Calculated properties

N dangling bond (backed by two Si) with added H near the interface of SiO2 on Si3N4 (model 2), 0.9 Å into the amorphous Si3N4 from interface 2 by HSE06 (remark: one site in one model; shallow levels aren't counted; a lower structure may be missing) -> stable charge q between the valence and conduction band edges of a-Si3N4 0.00 e